Simulation summary

[PET-OMat-S (machine-learned potential)] monoclinic VPt₄ (C2/m, no. 12): enthalpy of formation = -0.38 eV atom⁻¹